the WB2(10-11) surface (space group No. 166) (12.3 Å slab) was studied in rev-vdW-DF2 (remark: doubtful: it includes the strain energy of another functional's geometry), where its surface energy γ equals 3.20 J/m2.
the Ta4Ga2N(100) surface (space group No. 55) (7.2 Å slab) was studied in r²SCAN, where its surface energy γ equals 2.57 J/m2.
Within r²SCAN, the (010) surface of InGaS2 (space group P21/m) (11.0 Å film) is found to have a surface energy γ of 0.28 J/m2.
Within TM, the InGa3N2As2(11-20) surface (space group No. 156) (7.2 Å slab) (remark: doubtful: it includes the strain energy of another functional's geometry) is found to have a surface energy γ of 0.06 J/m2.